First-principles data

[rev-vdW-DF2] tungsten pentoxide (W2O5) in Cmmm, +1% (001) biaxial strain: density of states N(E) averaged over approximately EF ± 0.2 eV = 0.273 states/eV per atom, E_strain = 3.923 meV/atom, average in-plane stress (σxx + σyy)/2 (tensile > 0) = 5.058 GPa
[PBE+U] Ni2LaCaO6 in Fm-3m (remark: doubtful): density of states N(E) averaged over approximately EF ± 0.2 eV = 0.327 states/eV per atom, spin polarization ratio near the Fermi energy = 86.15 %